Computed values

- SnSr3Li4GeN6 (space group Cm): LDA calculated bandgap energy 1.94 eV
- Tl2AgIrCl6 (thallium silver iridium chloride) (space group P-3m1): r2SCAN (remark: without LO-TO splitting) highest-frequency Γ mode without LO–TO splitting 316 1/cm
- Cd2Hg2ZnS5 (space group Cm): LDA calculated bandgap energy 0.56 eV
- Mg-Mo-Ru compound MgMoRu2 (space group P4/mmm): HSE06 (remark: doubtful: it includes the strain energy of another functional's geometry) E_f -0.13 eV atom⁻¹
- LiGaS2 (space group P-4m2): PBEsol (remark: without LO-TO splitting) highest-frequency Γ mode without LO–TO splitting 408 1/cm
- Be4SeO3 (space group P-43m): LDA V/N 8.9 A^3/atom
- AlB3P3As (space group Pm): optB88-vdW V/N 14.5 A^3/atom
- Mg-Hf-Zn compound MgHfZn (space group P4/nmm): PBEsol (remark: without LO-TO splitting) highest-frequency Γ mode without LO–TO splitting 260 1/cm
- Pb2HfZrO6 (space group R3): r2SCAN longitudinal wave velocity of the polycrystalline aggregate 3.000 km s⁻¹, S-wave velocity of the polycrystalline material 1.765 km s⁻¹, Debye temperature derived from elastic moduli 224.5 K
- pyrochlore Ta2Ca2O7, P = 7.5 GPa: LDA calculated direct band gap 2.387 eV
- TiZnGe (space group P-6m2): r2SCAN in-plane ρλ product 16.60 10⁻¹⁶ Ω m², product of resistivity and electron mean free path along the c direction 7.921 10⁻¹⁶ Ω m²
- La2ZnGa (space group P4/mmm): PBEsol stiffness matrix element C13 45.45 GPa, stiffness matrix element C33 74.89 GPa, stiffness matrix element C44 32.89 GPa, polarization-averaged intraband plasma energy 4.161 eV, intraband plasma frequency ωp (E ∥ ab) 4.099 eV, intraband plasma energy for polarisation parallel to the c axis 4.281 eV
- PtRh2Al4 (space group Cmmm): PET-OMat-S (machine-learned potential) bulk modulus 157 GPa
- TaNbCN (space group Pmma): HSE06 N(E) within ~0.2 eV of EF 0.338 states/eV per atom
- Ba-Ca-Pd compound BaCaPd (space group P2_1/m): HISS Debye temperature derived from elastic moduli 149.7 K
- Zn4Hg2S3Se3 (space group P3m1), +1% [0001] uniaxial strain: HSE06 V/N 23.6 A^3/atom
- rutile GeO2 (space group P4_2/mnm), [001]–[100] shear strain: +1.8%: AM05 lowest zone-centre optic mode frequency (negative when imaginary) 103.3 1/cm
- TaNb3Pt (space group Cm): PBEsol E_f -0.24 eV atom⁻¹
- CsB3S5 (space group P1): r2SCAN V/N 23.8 A^3/atom
- RuCuBi2O6 (ruthenium copper bismuth oxide) (space group R3), P = 2 GPa: HSE06 (remark: not the ground state) net magnetization 0.30 Bohr magnetons per atom
- Ge3Si (space group P-4m2), P = 8 GPa: GLLB-SC calculated bandgap energy 0.60 eV
- Ti-Pt-Al compound TiPtAl2 (space group Fm-3m): EAM (force field) stiffness matrix element C11 75.47 GPa, stiffness matrix element C12 107.1 GPa, stiffness matrix element C44 47.59 GPa
- ZnHgSe2 (zinc mercury selenide) (space group P3m1): r2SCAN V/N 26.0 A^3/atom
- Sc2Te3 (scandium telluride) (space group R-3): PET-OMAD-S (machine-learned potential) bulk modulus 38 GPa